detailed balance with unit sticking on r2SCAN+rVV10//rev-vdW-DF2 predicts that SiHF3_ads on molybdenum (110) (remark: the same calculation in rev-vdW-DF2 missed its lab check on binding energies; some starts fell apart, so it may be short-lived) has a log10(kd/s⁻¹) for desorption at 200 °C of 12.0, a log10(kd/s⁻¹) for desorption at 300 °C of 12.5 and a log10(kd/s⁻¹) for desorption at 400 °C of 12.7.
detailed balance with unit sticking on RPBE//rev-vdW-DF2 predicts that atomic Cl adsorbed on Si/Ti-terminated C54-TiSi2(131) (axes a < b < c) (remark: the same calculation in rev-vdW-DF2 missed its lab check on binding energies) has a log10(kd/s⁻¹) for desorption at 200 °C of -26.8, a log10(kd/s⁻¹) for desorption at 300 °C of -19.7 and a log10(kd/s⁻¹) for desorption at 400 °C of -14.7.
detailed balance with unit sticking on rev-vdW-DF2 gives the C(CHCH3)CHCHCHCH ring adsorbed on Ru(10-11) (remark: this method missed its lab check on binding energies) a log10(kd/s⁻¹) for desorption at 200 °C of -23.4, a log10(kd/s⁻¹) for desorption at 300 °C of -16.0 and a log10(kd/s⁻¹) for desorption at 400 °C of -10.8.
detailed balance with unit sticking on r2SCAN+rVV10//rev-vdW-DF2 gives RhCl(PF3)2_ads on rhodium (211) (remark: the same calculation in rev-vdW-DF2 missed its lab check on binding energies; a bond is so stretched that an adsorbate may be little more than its pieces; some starts fell apart, so it may be short-lived; the slab's lower magnetic state isn't used) a log10(kd/s⁻¹) for desorption at 200 °C of -32.8, a log10(kd/s⁻¹) for desorption at 300 °C of -24.1 and a log10(kd/s⁻¹) for desorption at 400 °C of -17.9.